Calculated properties

According to LDA, Bi3SSb3Se2Te6 (space group #8) has an energy of mixing from BiSbSeTe2 and BiSbSTe2 in the R3m structure of 3.197 meV/atom.